Computed values

compound; symmetry; system; functional; remark; surface energy [J/m2]
Mn4Zn3Ga (321) surface; No. 229; -; r2SCAN; -; 1.49
HfTiMn4 (12-32) surface; No. 160; -; r2SCAN; -; 2.13
Mn3Si (211) surface; No. 223; -; r2SCAN; -; 1.32
Li2BeO2; Ibam; (141) surface; r2SCAN; -; 0.94
LiFeSe2 (10-12) surface; No. 156; -; r²SCAN+rVV10; may be polar; 0.26
Sc2MnCo3 (10-12) surface; No. 194; -; r²SCAN+rVV10; -; 2.24
MnRhB; Pnma; (100) surface; r2SCAN; -; 2.02
Nb2VS9; P21/m; (001) surface; r²SCAN+rVV10; -; 0.35
CuAuGa2Al2; R-3m; (0001) surface; r2SCAN; -; 1.03
LiLa4ScTiO10 (102) surface; No. 4; -; r2SCAN; perhaps lowered by a distortion; 1.03
SrCa2LaMnFeNb2O12 (010) surface; No. 9; -; r2SCAN; -; 1.79
Pd2HgPb; Fm-3m; (331) surface; r2SCAN; -; 0.73